Computed values

| Formula | Symmetry | Method | net magnetization [μ_B/atom] |
|---|---|---|---|
| Ni3V | P21/m | r2SCAN | 0.00 |